DFT results

1. (0001) surface of β-Si3N4 with NH2 and NH coverages of 6.0 and 6.0 nm⁻², surface N atom (bonded to 2 H and Si, and to Ga of the adsorbate; donating an H bond to N; level with the adsorbate-free surface's top heavy atom) beside the adsorbed product of the step N-GaEt2* + NH3 → N-GaEt(NH2)* + C2H6 (earlier: GaEt3 binds at N-H and loses Et as C2H6), coverage 0.67 per nm²: HSE06 ΔSCF on r2SCAN+rVV10 geometries (remark: its lab check passed, but had no case like this; the product may have lower forms) N 1s XPS binding energy referred to the vacuum level of the surface before adsorption and calibrated to a single measured peak 403.05 eV, XPS chemical shift of N 1s from the substrate component 2.61 eV